Calculated properties

At the PBEsol level, tetragonal In$_{6}$AuNiPd$_{4}$ (I4/mmm, No. 139) shows a C$_{33}$ of 151.4 GPa, a C$_{44}$ of 43.76 GPa, a ν (Hill average) of 0.397, a longitudinal sound velocity v$_{l}$ (polycrystalline) of 3.860 km s⁻¹, an aggregate shear-wave velocity V$_{S}$ of 1.595 km s⁻¹ and an elastic Debye temperature θ$_{D}$ of 208.2 K.
According to r2SCAN, trigonal MnMgTeO$_{6}$ (P312, No. 149) (remark: not the ground state) has a C$_{33}$ of 171.8 GPa, a C$_{44}$ of 61.52 GPa, a largest local magnetic moment (spin contribution) of 2.794 μB, a ν (Hill average) of 0.258, a longitudinal sound velocity v$_{l}$ (polycrystalline) of 6.857 km s⁻¹ and an aggregate shear-wave velocity V$_{S}$ of 3.918 km s⁻¹.